Simulation summary

[SevenNet-l3i5 (machine-learned potential)] monoclinic O7 Sc2 Si1 Ti1 in Cm, (0 1 0) facet, 12.9 Å film: surface energy γ = 1.19 J m⁻²
[r²SCAN+rVV10] orthorhombic ordered Sn₀.₅Si₀.₅O₂ in Cmmm, (0 1 0) facet, 13.0 Å film: electron affinity = 5.80 eV
[rigid-ion Morse (force field)] rutile SnO2 in P42/mnm, (001) surface, 9.6 Å film: surface energy γ = 2.50 J m⁻²
[PBE+D3] B2 AuMg in Pm3̄m, (1 1 0) facet, 9.2 Å film: density of states within about 0.2 eV of the Fermi energy = 0.253 states/eV per atom
[PBEsol0] trigonal Ga1 La1 Te3 in P3m1, V_{La}⁰ center, 35-atom cell: cell spin magnetic moment = 1 μ_B, highest spin moment of any atom = 0.283 μ_B
[DFT (PBEsol)] MnSi2 in I4/mcm, As substituting for Si, 1 in 16: density of states within about 0.4 eV of the Fermi energy = 0.700 states/eV per atom
[vdW-DF-C09] SnC in P63mc: calculated electronic band gap = 1.11 eV
[PBE0] orthorhombic Al1 Nb1 O4 in Pbcn: calculated electronic band gap = 4.99 eV
[optB88-vdW] monoclinic K1 Se2 V1 in C2/c, (0 0 1) facet, 10.4 Å film: surface energy γ = 0.79 J m⁻²
[DFT (r2SCAN)] cubic Ag3 Ca1 in Pm3̄m: enthalpy of formation = -0.11 eV per atom
[DFT (PBEsol)] CoAuSb4 in P2/m: bulk modulus B = 97 GPa
[DFT (PBE)] monoclinic Cd3 S1 Se1 Te1 in Cm: harmonic average of the effective mass of holes over crystal directions = 0.180 m0, Voigt–Reuss–Hill shear modulus = 14.56 GPa, Young's modulus E in the Hill approximation = 39.26 GPa, max. Γ phonon freq. (computed cell) = 247.6 cm⁻¹, alloy formation enthalpy from the Cm parent compounds Cd₃S₂Se and Cd₃Te₂Se = 11.70 meV/atom, Poisson's ratio (Voigt–Reuss–Hill average) = 0.348